First-principles data

bare Ir(111) slab, surface Ir atom (bonded to 9 Ir, and to N of the adsorbate; 0.3 Å above the adsorbate-free surface's top heavy atom) beside reacted NF3 (split into FN (on Ir) and 2 × F (on Ir)), adsorbed at a surface density of 0.98 × 10¹⁴ per cm² by r²SCAN ΔSCF on r²SCAN+rVV10 geometries (remark: its lab check passed, but had no case like this; other products may be lower) => Fermi-referenced Ir 4f7/2 XPS binding energy calibrated to a single measured peak 61.27 eV, Ir 4f7/2 BE shift from the substrate signal 0.46 eV, initial-state contribution to the Ir 4f7/2 core-level shift relative to the substrate peak 0.16 eV, core-hole screening contribution to the Ir 4f7/2 BE shift relative to the substrate signal 0.30 eV